First-principles data

* NO2 adsorbed on bare Cu(111), coverage 1.14 per nm², intact: rev-vdW-DF2 length of the shortest adsorbate-to-surface O-Cu bond 2.03 Å